| Compound | Case | Theory | Remark | Result |
|---|---|---|---|---|
| OH-terminated amorphous HfO2 (6.7 OH nm⁻²) | reaction Hf(NMe2)4 → HfC8H24N4(H)* (in which the surface's O-H bond parts, with what it took from the surface in brackets; Hf(NMe2)4 = tetrakis(dimethylamido)hafnium) at a full inhibitor layer of (dimethylamino)dimethyl(3,3,3-trifluoropropyl)silane (bound by SiMe2(C2H4CF3)(NMe2) + H* → SiC5H10F3* + C2H7N; 1.7 per nm²), 1.19 nm² slab cell, gas phase at 10 Pa | transition-state theory on HSE06-D3(BJ)//r2SCAN+rVV10 | not checked against measurements; one patch of a glass that a learned potential made; with estimated vibrations | log10 of the forward rate constant from the adsorbed state (s⁻¹) at 250 °C 2.6 |
| SiO2 (amorphous, dried, strained exposed Si, 1.4 free OH/nm²) | reaction Ru(EtCp)2 → RuC14H17* + H* (Ru(EtCp)2 = bis(ethylcyclopentadienyl)ruthenium) at a full inhibitor layer of aniline (bound by aniline → C6H6N* + H*; 1.4 per nm²), less one molecule per cell,, 1.45 nm² slab cell, gas phase at 10 Pa | transition-state theory on HSE06-D3(BJ)//r2SCAN+rVV10 | not checked against measurements; an unconfirmed saddle; crowded by its periodic images; one patch of a glass that a learned potential made; the slab has a lower form; with estimated vibrations | log10 of net reaction events per site per second at 150 °C, disregarding competing reactions 0.2; log10 of net reaction events per site per second at 250 °C, disregarding competing reactions -0.4; log10 of net reaction events per site per second at 350 °C, disregarding competing reactions -0.8 |
| clean TiN(100) | reaction Ru(EtCp)(NC4H4) → C11H12NRu* + H* (by C-H scission, on the surface's metal atoms; Ru(EtCp)(NC4H4) = (ethylcyclopentadienyl)(pyrrolyl)ruthenium) at a full inhibitor layer of bis(dimethylamino)dimethylsilane (bound by SiMe2(NMe2)2 → SiC4H12N* + C2H6N*; 1.1 per nm²), less one molecule per cell,, 1.78 nm² surface unit cell | r2SCAN+rVV10 | not checked against measurements | transition-state level, with the zero of energy at the separated reactants -0.81 eV; ETS − EIS, with the adsorbed state as initial state (IS) 1.83 eV; inhibitor-induced shift in transition-state energy (inhibited minus uninhibited surface, each at its best site) -0.29 eV |
| bare (110) face of tungsten | reaction Hf(OiPr)4 → Hf(OiPr)3* + OiPr* (Hf(OiPr)4 = tetraisopropoxohafnium) at a full inhibitor layer of aniline (bound by aniline → C6H6N* + ½ H2; 2.7 per nm²), less one molecule per cell,, 1.48 nm² surface unit cell | optB88-vdW//r2SCAN+rVV10 | not checked against measurements | ΔE_rxn (separated reactants → adsorbed products) -1.30 eV |